First-principles data

With rev-vdW-DF2, we obtain for the band of the bend of OH bonded to Si (mixed with the Si-O stretch of OH bonded to Si; the higher in wavenumber of 2 such; one mode per cell) at the reacting site before the step O-HfCl3* + MeNH2 → O-HfCl2(NHMe)* + HCl (earlier: HfCl4 binds at O-H and loses Cl as HCl) on hydroxylated (101) face of α-cristobalite SiO2 with 4.9 OH nm⁻² present as single silanols (1.6 nm² cell) (remark: not checked against measurements) an integrated IR absorption intensity per cell, polarised along the surface normal of 48 km/mol.